## cyclo[C(CH)CHCHCHCH] on Ni-terminated δ-Ni2Si(100) (axes b < a < c)
rev-vdW-DF2 results
closest C(ads)–Si(surf) contact: 1.88 Å
closest C(ads)–Ni(surf) contact: 2.01 Å
r_max(C–C), adsorbate-internal bonds: 1.49 Å

## β-Si3N4, native silicon interstitial, charge -1, spin 1/2, about Cs symmetry, nucleus: N with 4 Si at 1.80 to 2.08 Å, 2.08 Å from the atom with the most spin
r2SCAN on HSE06 geometries results
remark: in a test radical the isotropic part was over 25% off the all-electron value
a_iso(¹⁴N): 1.19 MHz
¹⁴N anisotropic hyperfine constant b (A∥ = a + 2b): 0.63 MHz

## the reaction WBr5* → WBr4* + Br* on W(110)
harmonic transition-state theory on optB88-vdW//rev-vdW-DF2 results
remark: the same calculation in rev-vdW-DF2 missed its lab check on barriers; it probably has a faster way to split; further bonds break past the saddle
200 °C forward rate constant, log10(k/s⁻¹): 12.0
300 °C forward rate constant, log10(k/s⁻¹): 12.0
400 °C forward rate constant, log10(k/s⁻¹): 12.1
log₁₀(k_−1/s⁻¹), reverse step, per site with θ = 1 for each reacting adsorbate, T = 300 °C: 2.2
log10 of the reactive uptake coefficient per gas-surface collision at T = 300 °C: 0.0

## the reaction MoCp(CO)2* → Mo(CO)2* + (Cp)* on Mo(110) precovered with 11.4 O per nm², 1.75 nm² cell
optB88-vdW//rev-vdW-DF2 results
remark: the same calculation in rev-vdW-DF2 missed its lab check on clean surfaces' barriers; the layer rearranges into a higher form than its reference, and a lower one may exist; the layer has a lower arrangement that the search missed; the barrier may be far too high, as the path may not begin at the reactant's lowest pose
reverse barrier referenced to the products adsorbed separately: 2.13 eV

## amorphous gallium-zinc oxide (1:5 Ga:Zn), O atom (bonded to 4 Zn; 3.94 Å from the defect) at interstitial H (charge -1; as H on metal; nearest metals Zn at 1.6 Å, Zn at 1.7 Å, Zn at 3.2 Å, Zn at 3.2 Å and Zn at 3.2 Å)
HSE06 on r2SCAN geometries results
remark: such values missed their lab check; a learned potential made the glass; usually not the lowest form at this charge
¹⁷O NMR quadrupolar coupling parameter C_Q: 2.90 MHz

## ring-C6 adsorbed on Al/Ni-terminated NiAl(110), ring-C6: a ring of bare carbon atoms
optB88-vdW//rev-vdW-DF2 results
remark: the same calculation in rev-vdW-DF2 missed its lab check
formation energy with CH4(g) and H2(g) as reference states: 12.79 eV

## scandium-doped wurtzite AlN (27.1% of cation sites), (0001) thin film under -1% biaxial strain, one quasirandom Al35Sc13N48 supercell, monodomain state
DFT (LDA) results
remark: not checked against measurements
effective piezoelectric coefficient d33,f of a clamped film along the film normal: 8.50 pm/V

## α-cristobalite SiO2(101) surface with 4.9 single silanol groups per nm², surface O atom (bonded to Si, and to Hf of the adsorbate; 0.3 Å below the adsorbate-free surface's top heavy atom) beside the adsorbed product of the step O-HfCl3* + H2S → O-HfCl2(SH)* + HCl (earlier: HfCl4 binds at O-H and loses Cl as HCl), at a coverage of 0.61/nm²
r2SCAN+rVV10 results
remark: the product may have lower forms
bond distance R(O–Si): 1.62 Å
O–Hf bond length to the adsorbate: 1.92 Å

## 4-layer WS2 with AbA BcB CbC AcA stacking, registry given bottom first, anions in caps
rev-vdW-DF2 with spin-orbit coupling results
remark: not checked against measurements
CBM weight on layer 1 from the bottom: 22 %
CBM weight on layer 2 from the bottom: 28 %
CBM weight on layer 3 from the bottom: 28 %
CBM weight on layer 4 from the bottom: 22 %

## stack of α-In2Se3-type In2S3 (fourfold side down), α-In2Se3-type In2S3 (fourfold side up) and α-In2Se3-type In2S3 (fourfold side down) (bottom to top) in AbBcA BcAaB AbBcA stacking, registry given bottom first, anions in caps
DFT (LDA) results
remark: not checked against measurements
interplanar spacing across the van der Waals gap between layers 1 and 2 from the bottom: 2.695 Å
interplanar spacing across the van der Waals gap between layers 2 and 3 from the bottom: 2.882 Å

## gas-phase dissociation Ga(MeCp)Me → GaMe + MeCp
r2SCAN-D4//ωB97X-D3(BJ) results
remark: not checked against measurements
bond dissociation energy D_0: 1.27 eV

## (-111) facet of monoclinic HfO2 hydroxylated to 2.3 terminal and 2.3 bridging OH sites per nm², band of the skeletal bend at N bonded to two C, Hf and Si (mixed with the skeletal bend at Si bonded to two C, N and O; one mode per cell) at the reacting site after the step O-H* + SiMe2(NMe2)2 → O-SiMe2(NMe2)* + HNMe2, simulation cell of 1.3 nm²
rev-vdW-DF2 results
remark: not checked against measurements; the product may have lower forms
per-cell infrared absorption intensity for light polarized normal to the surface: 0.4 km/mol

## Ir(111) with 1.0×10¹⁴ cm⁻² Cl adsorbed on the terrace, etch step *IrCl3 + *Cl → IrCl4(g) (the Ir is an adatom, and takes Cl from the terrace), cell area 1.02 nm²
rev-vdW-DF2//r2SCAN+rVV10 results
remark: not checked against measurements
forward activation energy: 0.52 eV
Ea,rev (from the adsorbed products): 0.54 eV

## the gas-phase dissociative electron attachment e⁻ + Pt(acac) → Pt + acac⁻, acac: acetylacetonato
B2GP-PLYP-D3(BJ)//ωB97X-D3(BJ) results
remark: not checked against measurements; a ground state's spin is unsure
0 K thermochemical threshold energy: 0.15 eV

## a-InGaZnO (In:Ga:Zn = 1:1:2), H atom (of a hydroxyl; nearest O at 0.997 and 1.70 Å; its O has Zn at 1.96 Å (which has 3 O), Zn at 1.96 Å (4 O), In at 2.44 Å (6 O)) at an O vacancy holding two H (charge +2; as one H on metal and a hydroxyl; the missing O was bonded to 1 In and 3 Zn; nearest metals Zn at 2.0 Å, Zn at 2.0 Å, In at 2.1 Å, Zn at 2.4 Å and Zn at 3.6 Å)
DFT (r2SCAN) results
remark: such values missed their lab check, which had only other elements; a learned potential made the glass
²H quadrupolar coupling constant (C_Q): 0.202 MHz
ηQ: 0.02

## gas-phase reaction Ti(nBu)Cl3 → TiHCl3 + C4H8, C4H8: 1-butene
ωB97M(2)//PBE0-D3(BJ) results
remark: not checked against measurements; the saddle lies below the separated products
enthalpy of activation at 298 K (one step): 125.2 kJ/mol